Task: estimate the r²SCAN result for LaZnAsO (No. 166).
Answer: electrons per atom (filled shells, As 4s) 1.7, band centre from the valence band top (filled shells, As 4s) -10.89 eV, electrons per atom (filled shells, As 4p) 4.5, band centre from the valence band top (filled shells, As 4p) -2.60 eV, electrons per atom (filled shells, O 2p) 4.7 and band centre from the valence band top (filled shells, O 2p) -4.00 eV

Task: estimate the r²SCAN+U result for V3O5 (P2/c).
Answer: bulk over shear modulus 2.24, longitudinal sound speed 8.46 km/s, transverse sound speed 4.48 km/s, mean sound speed 5.00 km/s, Debye temperature 685 K and minimum lattice thermal conductivity 2.0 W/(m K)

Q: What does r²SCAN give for BaMnS3 (P63/mmc)?
A: The nearest neighbours (Mn–S) is 2.34 Å and the nearest neighbours (Ba–S) is 3.35 Å.

Task: estimate the r²SCAN result for Ac2MgMnS5 (No. 36).
Answer: mean spins with what they induce (Mn) 4.91 μB